Pd [Fm-3m], at 7.5 GPa by PBEsol → density of states within about 0.2 eV of the Fermi level 2.043 states/eV per atom, mean Fermi velocity 3.124 10⁵ m/s, Drude plasma energy (mean over directions) 7.737 eV, resistivity times mean free path, ρλ (mean over directions) 3.940 10⁻¹⁶ Ω m²; vs measured: Pd (Fm-3m) at ambient pressure: plasma energy = 6.5 eV (crystalline, Drude fit)
tetragonal InBAs2 [P-4m2], biaxially strained by +4.5% in the (001) plane, cell otherwise fixed by LDA → density of states within about 0.2 eV of the Fermi level 0.044 states/eV per atom, energy relative to the unstrained cell 41.24 meV/atom, mean in-plane stress, positive in tension 6.788 GPa
hexagonal RuWCN [P63mc] by r2SCAN → density of states within about 0.2 eV of the Fermi level 0.587 states/eV per atom
trigonal HfTe2 [P-3m1] by LDA → density of states within about 0.2 eV of the Fermi level 0.310 states/eV per atom, mean Fermi velocity 5.235 10⁵ m/s